Calculated properties

rev-vdW-DF2 predicts that the phosphorus atom adsorbed on the (100) surface of molybdenum (phosphorus coverage of 1.3 nm⁻², most stable position) has a P height above the topmost atoms of the clean surface of 1.11 angstrom, a shortest d(P–Mo) of 2.48 angstrom and a net Bader charge of P of -0.88 e. rev-vdW-DF2 predicts that subsurface interstitial P under the Si-terminated C49-TiSi2(021) surface (axes a < c < b, 1.2 P atoms/nm², most stable site up to 2.37 Å deep) (remark: the real surface would probably be partly covered by its own adatoms; a host atom moved far off its site; metastable, as a structure with a displaced host atom lies over 1 eV lower) has a P height above the topmost atoms of the clean surface of -2.33 angstrom, a shortest d(P–Si) of 2.22 angstrom, a shortest d(P–Ti) of 2.36 angstrom and a net Bader charge of P of -1.47 e.